Computed values

We ran r2SCAN+rVV10 on the (100) surface of CrAsS4 (C2/m) (ending in 2 S over CrAs) and found that its moment within spheres of topmost atoms (Cr) is 2.46 μB. We ran r2SCAN on a (-111) slab of CuB2S4O16 (P-1) (terminated by 2 O over B) and found that its moment within spheres of topmost atoms (Cu) is 0.71 μB. When a (100) slab of VTi2Sr3O9 (C2/m) (terminated by a half-occupied layer of O over SrTi) is calculated with r2SCAN+U, the moment within spheres of topmost atoms (V) is 0.71 μB. When a (110) slab of T-phase Al18Mn2Mg3 (terminated by a half-occupied layer of MgMn over 2 Al) is calculated with r2SCAN, the moment within spheres of topmost atoms (Mn) is 3.59 μB. We ran r2SCAN on a (103) slab of Fe2BaP2 (I4/mmm) (terminated by Fe over P) and found that its moment within spheres of topmost atoms (Fe) is 2.78 μB. We ran r2SCAN on a (20-1) slab of Fe2Er2Si2C (C2/m) (terminated by ErSi over Fe) (remark: 4f moments left out) and found that its moment within spheres of topmost atoms (Fe) is 1.37 μB. We ran r2SCAN+U on a (01-12) slab of CrF3 (R-3c) (terminated by a half-occupied layer of F over F and Cr) and found that its moment within spheres of topmost atoms (Cr) is 2.29 μB. We ran r2SCAN+U on the (101) surface of MnTi2O4 (I41/a) (ending in half a plane of Ti over Mn) and found that its moment within spheres of topmost atoms (Ti) is 1.14 μB and its moment within spheres of topmost atoms (Mn) is 4.02 μB. We ran r2SCAN on a (001) slab of W2CuYbO8 (P2/c) (terminated by a half-occupied layer of YbCu over O) and found that its moment within spheres of topmost atoms (Yb) is 0.44 μB. When a (001) slab of Ir2CuO6 (P42/mnm) (terminated by a half-occupied layer of CuO2 over IrO2) is calculated with r2SCAN, the moment within spheres of topmost atoms (Cu) is 0.02 μB. We ran r2SCAN on a (12-2) slab of Mg7Cu2O9 (P-1) (terminated by Mg7Cu2O9 over Mg7Cu2O9) and found that its moment within spheres of topmost atoms (Cu) is 0.61 μB. When a (110) slab of PtU2C2 (I4/mmm) (terminated by PtU2C2 over PtU2C2) is calculated with r2SCAN, the moment within spheres of topmost atoms (U) is 1.52 μB. We ran r2SCAN+U on the (121) surface of LaCrO3 (Pnma) (ending in 4 O over O) and found that its moment within spheres of topmost atoms (Cr) is 2.27 μB. When a (010) slab of NiS3O9 (Cc) (terminated by a half-occupied layer of Ni over O) is calculated with r2SCAN+U, the moment within spheres of topmost atoms (Ni) is 1.71 μB. When a (10-1) slab of C8H8Br2CoN2S2 (C2/c) (terminated by Br over 2 H) is calculated with r2SCAN+rVV10, the moment within spheres of topmost atoms (Co) is 2.37 μB. We ran r2SCAN+U on a (10-14) slab of CaNiC2O6 (R-3) (terminated by O over O and C) and found that its moment within spheres of topmost atoms (Ni) is 1.70 μB.